Computed values

low-density a-InGaZnO4 (ρ = 4.75 g/cm³), In atom (bonded to 5 O; to 6 O without the defect; 2.64 Å from the defect) at an O vacancy (charge 0; the missing O was bonded to 2 In, 1 Ga and 1 Zn; nearest metals Ga at 2.0 Å, Zn at 2.5 Å, In at 2.6 Å, In at 2.9 Å and Zn at 3.3 Å) | HSE06 on r2SCAN geometries (remark: such values missed their lab check, which had only other elements; a learned potential made the glass) | ¹¹⁵In quadrupolar coupling constant C_Q 282 MHz